Simulation summary

| formula | symmetry | system | functional | shear modulus [GPa] | Young's modulus [GPa] |
|---|---|---|---|---|---|
| CaMgIr4B4 | No. 22 | - | DFT-r2SCAN | 56 | 152 |
| ScNiIr | No. 74 | - | DFT-r2SCAN | 79.4 | 210 |
| HfCrGe | No. 139 | non-spin-polarized | DFT-r2SCAN | 81 | 210 |
| GdPtSb | F-43m | - | DFT-r2SCAN | 49 | 126 |
| Rb2PtO2 | No. 71 | non-spin-polarized | DFT-r2SCAN | 27 | 70 |
| UO3 | No. 65 | - | r2SCAN+rVV10 | 34 | 90 |
| schiavinatoite (NbBO4) | - | - | DFT-r2SCAN | 157.9 | 399 |
| Nb3Ir | Pm-3n | - | DFT-r2SCAN | 111 | 287 |
| LiVB4 | No. 191 | - | DFT-r2SCAN | 108 | 260 |
| CsBiIn2O6 | No. 176 | - | DFT-r2SCAN | 21 | 56 |
| K2Zn3(SeO3)4 | C2/c | - | r2SCAN+rVV10 | 13 | 36 |
| Tl2Hg3Se4 | Pbcn | - | r2SCAN+rVV10 | 10 | 26 |
| TiAlSi | No. 63 | - | DFT-r2SCAN | 99 | 236 |
| Ni2SnSb | P-6m2 | - | DFT-r2SCAN | 60 | 155 |
| SrLa2Hg6 | No. 191 | - | DFT-r2SCAN | 22 | 57 |
| MgBe2Al2C3 | P-3m1 | - | DFT-r2SCAN | 137 | 320 |
| LiB5S2 | No. 97 | - | DFT-PBE | 59 | 152 |
| CaPbTeO6 | P42nm | - | r2SCAN+rVV10 | 50 | 133 |
| HfNb2Sn | No. 131 | - | DFT-PBE | 36 | 100 |
| Re3N | No. 187 | non-spin-polarized | DFT-r2SCAN | 221 | 564 |
| Mg3Ag4Sn | Im-3m | - | DFT-PBE | 21 | 57 |
| PrThAsTe | No. 123 | - | r2SCAN+rVV10 | 34.5 | 91.1 |
| Ni2AuSn2Sb2 | No. 166 | - | DFT-r2SCAN | 28 | 77 |
| Th3Ir2AuGa3 | No. 189 | - | DFT-r2SCAN | 53 | 140 |